Computed values

Au2ZnAl [P-3m1] was studied in PBE, where its volume equals 18.7 Å³ per atom.
Within r²SCAN+U, NiHfCl6 [R-3] is found to have a volume of 22.9 Å³ per atom.
Within r2SCAN, VCo [Pm-3m] is found to have a volume of 12.1 Å³ per atom.
Within r2SCAN, Li3YCrN3 [R-3] is found to have a volume of 10.6 Å³ per atom.